We ran r2SCAN+U on CaInMoF6 (P-31c) and found that its F 2p PDOS per atom integrated over occupied states is 5.7 and its centroid of the occupied F 2p PDOS (E_VBM = 0) is -4.62 eV.